First-principles data

RbPa3O8 [Amm2], no spin by r²SCAN → formation energy per atom -3.56 eV atom⁻¹
Li3Ho3Bi4 [I-43d] by PBE → formation energy per atom -0.54 eV atom⁻¹
hexagonal Ga2TiBr6 [P63mc, hexagonal] by r2SCAN+D4 → formation energy per atom -0.96 eV atom⁻¹
CsInSe2 [Immm] by r2SCANh → formation energy per atom -1.13 eV atom⁻¹
monoclinic Na4MgCo2O7 [C2, monoclinic] by r2SCAN+U → formation energy per atom -1.55 eV atom⁻¹
tetragonal SrZn2 [I41/amd, tetragonal] by r²SCAN → formation energy per atom -0.24 eV atom⁻¹
orthorhombic MgInPTe [Pmn21, orthorhombic] by HSE06 → formation energy per atom -0.64 eV atom⁻¹
CsAgF6 [R-3] by r2SCAN+rVV10 → formation energy per atom -1.57 eV atom⁻¹
orthorhombic NaBa2NbO4(O2) [Imm2, orthorhombic] by r²SCAN → formation energy per atom -2.58 eV atom⁻¹
tetragonal SrLa2Sc2O7 [I4/mmm, tetragonal] by r²SCAN → formation energy per atom -3.65 eV atom⁻¹
MnAgAs [P63mc] by r²SCAN → formation energy per atom -0.12 eV atom⁻¹
LaLuSc2O6 [Pmc21] by r²SCAN → formation energy per atom -3.81 eV atom⁻¹
cubic BaRh4As12 [Im-3, cubic] by r²SCAN → formation energy per atom -0.57 eV atom⁻¹
B4Se5S [P21/c] by HSE06+D3 → formation energy per atom -0.15 eV atom⁻¹
rhombohedral SrMg2Mo3O12 [R-3c, rhombohedral] by r2SCAN+U → formation energy per atom -2.46 eV atom⁻¹
monoclinic Ag2PdBr6 [C2, monoclinic] by r²SCAN → formation energy per atom -0.38 eV atom⁻¹
Pt2Be [Cmcm] by r²SCAN → formation energy per atom -0.55 eV atom⁻¹
tetragonal Ba6Sr4O [P-4, tetragonal] by r²SCAN → formation energy per atom -0.49 eV atom⁻¹
hexagonal CsInI4 [P6222, hexagonal] by PBE → formation energy per atom -0.92 eV atom⁻¹
Lu2CdS4 thiospinel by PBE → formation energy per atom -1.65 eV atom⁻¹
orthorhombic CaNi2O4 [Imma, orthorhombic] by r2SCAN+U → formation energy per atom -1.60 eV atom⁻¹
orthorhombic CaLuMnGe2 [Cmcm, orthorhombic] by r²SCAN → formation energy per atom -0.66 eV atom⁻¹
orthorhombic Si2P2Se [Imm2, orthorhombic] by r2SCANh → formation energy per atom -0.26 eV atom⁻¹
hexagonal LaNi2Pt3 [P6/mmm, hexagonal] by r²SCAN → formation energy per atom -0.71 eV atom⁻¹